Simulation summary

With r2SCAN+rVV10//rev-vdW-DF2, we obtain for the reaction WH2Cp2(g) + 20 O3(g) → W(s) + 10 CO2(g) + 6 H2(g) + 20 O2(g) (remark: this method missed its lab check, putting depositions too far uphill) a ΔE<sub>rxn</sub> (electronic) of -76.14 eV, a reaction free energy at 200 °C with each gas at 1 bar of -86.44 eV, a reaction free energy at 300 °C with each gas at 1 bar of -88.48 eV and a reaction free energy at 400 °C with each gas at 1 bar of -90.49 eV.
With RPBE ΔSCF on r2SCAN+rVV10 geometries, we obtain for a surface Al atom (bonded to 6 Al, and to Cl of the adsorbate; 0.3 Å above the adsorbate-free surface's top heavy atom) beside the adsorbed product of the step SiH2Cl* → SiH2* + Cl* (earlier: SiH2Cl2 dissociates at its bond to Cl) on bare Al(111) (coverage 0.91 per nm²) (remark: its lab check passed, but had no case like this; the product may have lower forms) an Al 2p3/2 core-level binding energy relative to E<sub>F</sub> (calibrated against one experimental peak) of 73.00 eV and a ΔE<sub>B</sub>(Al 2p3/2) relative to the substrate line of 0.36 eV.
With ωB97M-V/SMD//B3LYP-D4 with no outer waters, we obtain for [CeF₄(OH)(H₂O)₂]⁻ in aqueous solution (pentagonal bipyramidal, singlet) an intrinsic atomic orbital partial charge on cerium of 1.31 e, an average intrinsic atomic orbital (IAO) charge per F ligand of -0.55 e, a partial charge on the hydroxide ligand from intrinsic atomic orbital analysis of -0.41 e, an average intrinsic atomic orbital (IAO) charge per coordinated water molecule of 0.14 e and a charge of the most positive hydrogen atom in the intrinsic atomic orbital basis of 0.424 e.
With r2SCAN meta-GGA, we obtain for an additional nickel atom in the amorphous AlN matrix (charge q = +1, E<sub>F</sub> − E<sub>VBM</sub> = E<sub>g</sub>/2, mean of the per-cell minimum-energy sites) (remark: not checked against measurements; a learned potential made the glass) an insertion energy relative to bulk Ni of 1.33 eV and a solution energy relative to a free Ni atom of -3.26 eV.
Calculations on the gas-phase dissociative ionization e⁻ + MoCpCl(CO) → MoCp(CO) + Cl⁺ + 2 e⁻ with CCSD(T)//ωB97X-D3(BJ) (remark: not checked against measurements; some of this molecule's thresholds have a large triples correction; a ground state's spin is unsure) yield a thermodynamic threshold (T = 0 K) of 17.36 eV.
Calculations on zirconium incorporated on the molybdenum sublattice (Zr<sub>Mo</sub>) in Mo<sub>3</sub>Al (Pm-3n, cubic) (rich limits from the elemental reference phases or the onset of spontaneous vacancy formation, neglecting secondary compound phases) with r2SCAN meta-GGA (remark: not checked against measurements) yield a heat of solution of bulk zirconium at the Mo-rich limit of 0.26 eV and a heat of solution of bulk zirconium at the Al-rich limit of -0.08 eV.
With r2SCAN with semicore states, we obtain for an In atom (bonded to 6 O at 2.05 to 2.54 Å) in a-InGaO (In:Ga = 2:1) (sample 3, generated by quenching, no defect introduced) (remark: such values missed their lab check, which had only other elements; a learned potential made the glass) a C_Q (e²qQ/h) of ¹¹⁵In of -258 MHz.
Calculations on the gas-phase reaction MoCl5(AsH3) → MoCl5 + AsH3 with a collision-limit estimate on PBE0-D3(BJ) (remark: not checked against measurements) yield an upper-bound log10 k(p→∞) at 200 °C, with k in s⁻¹ of 12.0 and an upper-bound log10 k(p→∞) at 300 °C, with k in s⁻¹ of 13.0.
With HSE06 on r2SCAN geometries, we obtain for a Zn atom (bonded to 5 O; 3.06 Å from the defect) at interstitial H (charge -1; as H on metal; nearest metals Zn at 1.6 Å, In at 2.2 Å, Zn at 2.4 Å, Zn at 3.1 Å and In at 3.3 Å) in a-InZnO (In:Zn = 1:2) (remark: such values missed their lab check; a learned potential made the glass; usually not the lowest form at this charge) a ⁶⁷Zn quadrupole coupling C_Q (eQV_zz/h) of 17.1 MHz.
Calculations on crystalline GaAlAs<sub>2</sub> (P-4m2) with 6.8×10²⁰ cm⁻³ of Cd impurities at 6.25% Ga-site occupancy (ordered alloy phase, periodic dopants in the neutral charge state, undoped r2SCAN lattice vectors, spin-orbit effects omitted) with TASK on r2SCAN geometries (remark: not checked against measurements) yield a cell volume times rms matrix element of the dopant potential between valence states separated by 0.55 Å⁻¹ and lying 0.21 eV from the band edge of 19 eV Å³.
Calculations on a surface C atom (bonded to 3 H, and to C of the adsorbate; level with the adsorbate-free surface's top heavy atom) beside reacted CO (turned into C2H3O (with CH3 from the slab, on Si)) on amorphous SiO<sub>2</sub> surface with OSiMe3 and OH densities of 2.1 and 2.1 nm⁻², respectively (adsorbed at an areal density of 0.69/nm²) with r2SCAN+rVV10 (remark: one small patch, and a learned potential made the glass; the surface is metastable, as it has a lower form; other products may be lower) yield a d<sub>min</sub>(C–H) of 1.09 Å, a largest bonded C–H distance of 1.10 Å and a C–C bond length to the adsorbate of 1.50 Å.
With LAK on r2SCAN geometries, we obtain for an In atom (bonded to 6 O at 2.07 to 2.31 Å) in a-InZnO (In:Zn = 1:1) (sample 6, generated by quenching, no defect introduced) (remark: such values missed their lab check, which had only other elements; a learned potential made the glass) a C_Q (e²qQ/h) of ¹¹⁵In of -213 MHz.
Calculations on a C atom (bonded to 2 H, C and S) of intact adsorbed EtSH on bare (10-10) face of GaN (adsorbed at an areal density of 1.01/nm²) with r2SCAN on r2SCAN+rVV10 geometries (remark: at best metastable, as a reacted form is lower) yield an atoms-in-molecules (AIM) charge on C in the ground state of -0.02 e, a q<sub>Bader</sub>(C) with the core hole (hole charge included) of -1.06 e and an extra electrons in the adsorbate's Bader volumes with the core hole relative to the ground state (overestimate of charge transfer) of 0.24.
With r2SCAN meta-GGA, we obtain for H interstitial close to the Ge(001)/GeO<sub>2</sub> interface (2.5 Å into the Ge from interface 2, bonded to 1 O at charge +1, bonded to 1 Ge at charge -1) (remark: one site in one model; includes a wider rearrangement of the stack; not converged with the cell's size; its depth differs with its charge; the same calculation in HSE06 missed its lab check) a thermodynamic transition level ε(+1/-1) relative to the Ge valence band maximum of 0.08 eV.
With r2SCAN meta-GGA, we obtain for a Ga atom (bonded to 4 O; 2.98 Å from the defect) at an O vacancy holding one H (charge -1; as H on metal; the missing O was bonded to 2 Ga and 1 Zn; nearest metals Ga at 1.3 Å, Ga at 1.7 Å, Zn at 2.1 Å, Ga at 3.0 Å and Ga at 3.5 Å) in amorphous mixed oxide of indium, gallium and zinc in the atomic proportions 1:4:1 (remark: not checked against measurements; a learned potential made the glass; metals trap two of the electrons, and in HSE06 such forms are almost never as stable as charge +1; without the cell's charged background, about 0.2 eV higher per unit of positive charge; with the core hole its sign may differ) an initial-state ΔBE(Ga 1s) vs. the Ga mean in the defect-free film of -0.32 eV and an initial-state Ga 1s core-level binding energy shift relative to the same atom in the defect-free structure of -0.12 eV.
With r2SCAN meta-GGA, we obtain for crystalline Si<sub>3</sub>Ge (P-4m2) with 7.5×10²⁰ cm⁻³ of Tl impurities at 2.08% Si-site occupancy (ordered alloy host, neutral periodic dopants, site surrounded by 2 Si and 2 Ge, undoped r2SCAN lattice kept, Wyckoff site symmetry mm2, no SOC) (remark: the same calculation in HSE06 missed its lab check; another form is close in energy, and other methods may prefer it) a calculated band gap change of the undoped host at the same hole concentration in a jellium background of 0.016 eV, a m*<sub>h</sub>,opt of the undoped host at matched carrier density with jellium compensation of 0.345 m₀ and an unscreened ħω_p (undoped host, same hole concentration in jellium) of 1.74 eV.
Calculations on Si on B's site next to a vacancy of B in BN (F-43m) (charge +1, spin 3/2, about Cs symmetry, nucleus: N with 3 B at 1.53 Å, with the most spin) with PBEsol on HSE06 geometries yield a ¹⁴N isotropic hyperfine coupling constant of 11.5 MHz, a dipolar hyperfine coupling T of ¹⁴N (A∥ = A<sub>iso</sub> + 2T) of 10.2 MHz, a ¹⁴N quadrupole coupling constant e²qQ/h of 1.92 MHz and a Voronoi spin population of the atom of 0.598 electrons.
With rev-vdW-DF2, we obtain for Si diffusion into the Al-terminated θ-CuAl<sub>2</sub>(001) surface (θ = 1.4 Si atoms nm⁻², penetration from the preferred surface site to the preferred site 2.15–5 Å deep) (remark: not checked against measurements; the saddle leads to a state with a displaced host atom) an overall activation barrier E<sub>a</sub> (not ZPE-corrected) of 1.94 eV.
Calculations on the oxidative addition Ir(CH<sub>2</sub>CHCH<sub>2</sub>)(CO)<sub>2</sub>(g) + CH<sub>3</sub>CH<sub>2</sub>I(g) → Ir(CH<sub>2</sub>CHCH<sub>2</sub>)(C<sub>2</sub>H<sub>5</sub>)I(CO)<sub>2</sub>(g) with PW6B95-D3(BJ)//ωB97X-D3(BJ) (remark: the same calculation in ωB97M-V missed its lab check on activation energies; backside and radical paths weren't searched) yield an activation enthalpy ΔH‡ at 298 K for the singlet pathway from isolated reactants of 133.4 kJ mol⁻¹.
Calculations on the complex formed by zinc incorporated on the aluminum sublattice and a missing aluminum atom (Zn<sub>Al</sub>–V<sub>Al</sub>) in wurtzite AlN (N↑ − N↓ equivalent to 3 μB at q = +1 and 2 μB at q = 0) with r2SCAN meta-GGA (remark: the same atoms are lower as another defect; the spin is unsure; may be a broken-symmetry spin state) yield a ΔQ in the one-dimensional configuration coordinate diagram (+1/0) of 1.06 amu^½ Å and a maximum atomic displacement between charge states +1 and 0 of 0.09 Å.
With PBE0-D3(BJ) on a saddle from the learned potential OrbMol-v2, we obtain for the gas-phase oxidative addition NbHCp2 + SiH2Cl2 → NbH(SiH2Cl)Cp2Cl (remark: not checked against measurements; DFT didn't confirm this saddle) a triplet transition-state electronic energy versus separated reactants of 119.7 kJ mol⁻¹.
With rev-vdW-DF2, we obtain for H_ad on acac/Ir(211) with an acac areal density of 2.2 nm⁻² (1.82 nm² cell, acac: acetylacetonate) a shortest H–Ir bond length between adsorbate and surface of 1.75 Å.
With harmonic transition-state theory on rev-vdW-DF2, we obtain for the reaction Co(iPr-amd)2* → Co(iPr-amd)* + iPr-amd* on Si-terminated CoSi2(111) precovered with 6.1 H per nm² (1.49 nm² cell, iPr-amd: N,N'-diisopropylacetamidinate) (remark: this method missed its lab check on clean surfaces' barriers; the barrier may be far too high, as the path may not begin at the reactant's lowest pose; a lower path may have been missed; any barrier to entering the layer is left out; may be too fast, as any rise to the separated fragments isn't counted) a log10(reaction probability per collision from the gas) at 300 °C, site blocking by the layer ignored of -0.2.
Calculations on CH3O adsorbed on Ru(0001) precovered with 1.9 (MeCp) per nm² (1.59 nm² cell) with optB88-vdW//rev-vdW-DF2 (remark: the same calculation in rev-vdW-DF2 missed its lab check on clean surfaces) yield a formation energy referenced to gas-phase CH<sub>4</sub>, H<sub>2</sub>O and H<sub>2</sub> of 0.32 eV.
With r2SCAN+rVV10, we obtain for the reaction Si-N-H* + AlCl3 → Si-N-AlCl2* + HCl (next cycle's ligand exchange; following N-H* + SiCl4 → N-SiCl3* + HCl and then N-SiCl3* + NH3 → N-SiCl2(NH2)* + HCl and then N-SiCl2(NH2)* + NH3 → N-SiCl(NH2)2* + HCl and then N-SiCl(NH2)2* + NH3 → N-Si(NH2)3* + HCl; the grafted Si is bonded to one NH of the surface) on β-Si<sub>3</sub>N<sub>4</sub>(0001) with NH<sub>2</sub> at 6.0 × 10¹⁴ cm⁻² and NH at 6.0 × 10¹⁴ cm⁻² (cell area 1.50 nm²) (remark: charges from the smooth valence density) a net Bader charge of the reacting H at the TS of 0.50 e, a net Bader charge of the reacting Al at the TS of 2.41 e and a net Bader charge of the reacting Cl at the TS of -0.75 e.
Calculations on CH<sub>2</sub>C(a) → CHC(a) + H(a) on RuAl(110)-Al/Ru with harmonic transition-state theory on RPBE//rev-vdW-DF2 yield a log10 of the forward rate coefficient in s⁻¹ at 200 °C of 6.4, a log10 of the forward rate coefficient in s⁻¹ at 300 °C of 7.6, a log10 of the forward rate coefficient in s⁻¹ at 400 °C of 8.5 and a log10 k<sub>b</sub> (s⁻¹ per site, unit coverages) at 300 °C of 8.1.
Calculations on an O atom (bonded to 4 In at 2.12 to 2.38 Å) in a-InGaO (In:Ga = 3:1) (sample 8, generated by quenching, no defect introduced) with r2SCAN with semicore states (remark: such values missed their lab check; a learned potential made the glass) yield a ¹⁷O quadrupole coupling C_Q (eQV_zz/h) of -2.84 MHz.
With r2SCAN+rVV10, we obtain for the reaction Zr-O + CH3OH → Zr-OCH3 + H-O of one molecule with one Zr-O bond in amorphous phase of ZrO<sub>2</sub> (a 2.18-Å bond chosen so that the product is low in energy, with 6 O on the attacked Zr and 4 Zr on the leaving O at 100°, 103° and 106° to the bond) (remark: barely checked against measurements; a learned potential made the glass; other bonds change too; probably about 0.2 eV too low, to judge by coupled cluster on molecules; the search is unsure in glasses with a metal; the attacked bond doesn't fully break) a ΔE‡ (relative to the separated gas molecule and glass) of 1.70 eV and a transition-state energy above the molecule's lowest state beside the bond of 1.43 eV.
Calculations on the surface step SiH<sub>3</sub>CH<sub>3</sub>* → CH<sub>3</sub>* + SiH<sub>3</sub>* on Si-terminated tetragonal MoSi<sub>2</sub>(112) with a preadsorbed C<sub>6</sub>H<sub>6</sub> coverage of 1.8 nm⁻² (supercell area of 1.65 nm²) with harmonic transition-state theory on r2SCAN+rVV10//rev-vdW-DF2 (remark: the same calculation in rev-vdW-DF2 missed its lab check on clean surfaces' barriers) yield a log10 of the forward rate coefficient in s⁻¹ at 200 °C of -6.6, a log10 of the forward rate coefficient in s⁻¹ at 300 °C of -3.6, a log10 of the forward rate coefficient in s⁻¹ at 400 °C of -1.4 and a log10(reaction probability per collision from the gas) at 300 °C, site blocking by the layer ignored of -15.1.
Calculations on the aqueous cleavage of the W-O bond of WO2(OH)-OWO2OH (a cluster model of WO3) by H3PO4 (4 further explicit waters, etchant at 1 mol/L, a path on which the metal first binds the new group) with ωB97M-V/SMD//B3LYP-D4 (remark: this method missed its lab check; the vibrations don't confirm a saddle; includes the metal's uptake of water; the metal may hold too few waters; forms with a further bridge, which can be much lower, were left out) yield a relative Gibbs energy of TS1 (W-O formation, 25 °C, separated reactants taken as zero) of -16.8 kJ mol⁻¹.
With rev-vdW-DF2, we obtain for the reaction Si2H6* → 2 SiH3* on Co/Si-terminated CoSi(100) precovered with 0.6 iPr-dad per nm² (1.56 nm² cell, iPr-dad: 1,4-diisopropyl-1,4-diazabutadiene) a Si···Si distance in the TS, breaking bond of 3.40 Å, a magnitude of the TS imaginary frequency with the slab atoms held fixed of 158 cm^-1, a net Bader charge of the adsorbate at the transition state of 0.09 e and a ΔZPE‡ (forward) of 0.01 eV.
Calculations on a Si dangling bond (backed by three Si, a centre of the Pb family) near the interface of SiO<sub>2</sub>/Si<sub>0.75</sub>Ge<sub>0.25</sub>(110) strained to Si (0.7 Å into the Si0.75Ge0.25 from interface 2, total charge 0, reaction: Si• + H2O → Si-OH + H) with RPBE + transition-state theory with a kT/h prefactor (remark: one path at one site in one model; the bonds that change differ from those named; the released atom ends up bonded, not free; the products have a lower arrangement; not checked against measurements) yield a log10(k<sub>rev</sub>/s⁻¹) with zero-point energy correction at 125 °C of 7.0 and a log10(k<sub>rev</sub>/s⁻¹) with zero-point energy correction at 400 °C of 9.6.